Within HSE06, CsCl-type ruthenium aluminide (under +3% shear between [001] and [110]) is found to have a lowest ω_opt(Γ) (< 0 if imaginary) of 296.8 cm-1.

Within PBEsol, CdHfF6 [Fm-3m] (at 16 GPa) is found to have an average volume per atom of 16 Å3/atom.

Within LDA, tetragonal RuIrGe2 (ruthenium iridium germanide) [P4/mmm] (with the lattice vectors of RuNiGe2) is found to have a density of states within about 0.2 eV of the Fermi energy of 0.612 states/eV per atom and a mean Fermi velocity ⟨v_F⟩ of 4.042 10⁵ m/s.

Within LDA, tetragonal LaCuSi3 (lanthanum copper silicide) [I4mm] is found to have a density of states within about 0.2 eV of the Fermi energy of 0.408 states/eV per atom.